| crystal | case | theory | remark | most stable charge state from the VBM to the CBM of 4H-SiC [e] |
|---|---|---|---|---|
| C dangling bond (backed by three C, a C on a Si site of the top layer) with added H near the interface of SiO2 on the polar faces of 4H-SiC (model 4) | 1.1 Å deep in 4H-SiC, interface 1, Si-face (0001) 4H-SiC/SiO₂ | HISS | one site in one model; shallow levels aren't counted; a lower structure may be missing | 0.00 |